With r2SCAN+D4, we obtain for the (010) facet of BOF (boron oxyfluoride) in Pmn2_1 a surface formation energy of 0.11 J/m2.